Computed values

## BaSBr (#71)
DFT (PBEsol) results
elastic-constant Debye temperature T_D: 142.4 K

## BeZnGe2N4 (#82)
DFT (PBEsol) results
elastic-constant Debye temperature T_D: 698.9 K

## In3PSb2 (Imm2)
DFT (PBEsol) results
elastic-constant Debye temperature T_D: 217.9 K

## ordered Cd0.25Mg0.75S0.75Se0.25 (#160)
DFT (PBEsol) results
elastic-constant Debye temperature T_D: 271.8 K

## Y4GaSi3 (#8)
DFT (PBEsol) results
elastic-constant Debye temperature T_D: 431.9 K

## Al4NP3 (#38)
MACE-MPA-0 (machine-learned potential) results
elastic-constant Debye temperature T_D: 535.5 K

## VMoSb4 (#8)
DFT (PBEsol) results
elastic-constant Debye temperature T_D: 342.3 K

## Y2CuSn (#123)
HSE06 hybrid DFT results
elastic-constant Debye temperature T_D: 270.2 K

## Ir2CuNi (#119)
DFT (PBEsol) results
elastic-constant Debye temperature T_D: 380.5 K

## Sr3NiO4 (#167)
DFT (PBEsol) results
elastic-constant Debye temperature T_D: 414.1 K

## MgIn2GeN4 (I-42m)
DFT (PBEsol) results
elastic-constant Debye temperature T_D: 465.6 K

## ordered SrSi1.5Ge0.5O5 (#2)
DFT (PBEsol) results
elastic-constant Debye temperature T_D: 588.4 K

## TiAu2Sn (P4/mmm)
DFT (PBEsol) results
elastic-constant Debye temperature T_D: 232.8 K

## InB3P3Sb (#156)
HSE06 hybrid DFT results
elastic-constant Debye temperature T_D: 502.1 K

## BaVAsO6 (#149)
DFT (PBEsol) results
elastic-constant Debye temperature T_D: 406.5 K

## Li2SrTiO4 (#121)
BEEF-vdW results
elastic-constant Debye temperature T_D: 456.4 K

## SnGe4Si (Imm2)
DFT (PBEsol) results
elastic-constant Debye temperature T_D: 323.8 K

## TiCuAl4 (#65)
DFT (PBEsol) results
elastic-constant Debye temperature T_D: 448.1 K

## SrPb2SnTe4 (#10)
DFT (PBEsol) results
elastic-constant Debye temperature T_D: 188.4 K

## La2GaSi (#26)
DFT (PBEsol) results
elastic-constant Debye temperature T_D: 257.5 K

## CdZrPbO5 (#2)
DFT (PBEsol) results
elastic-constant Debye temperature T_D: 334.3 K

## KBe4Sb3 (P4/mmm)
HSE06 hybrid DFT results
elastic-constant Debye temperature T_D: 227.2 K

## YNiP2 (I-4m2)
HSE06 hybrid DFT results
elastic-constant Debye temperature T_D: 524.0 K

## KNa2SbS2Se2 (#42)
PET-OMAD-S+D3(BJ) (machine-learned potential) results
elastic-constant Debye temperature T_D: 232.4 K